{"formula": "T-phase (P42/nmc) ZrO2 (101) film with 5 layers of metal ions and vacuum on both sides", "case": "indices w.r.t. 3.6×3.6×5.2 Å cell, O swapped for 2 F on both sides, 4× per side per 45 Å²", "xc": "r2SCAN+rVV10", "remark": "not checked against measurements; it may have no barrier to the lower form; only metastable", "surface stress along the 7.19 Å cell edge (tensile positive) [N/m]": 0.85, "in-plane surface stress normal to the 7.19 Å lattice vector (positive = tensile) [N/m]": 3.95, "absolute value of the shear surface stress τxy with x parallel to the 7.19 Å lattice vector [N/m]": 0.05}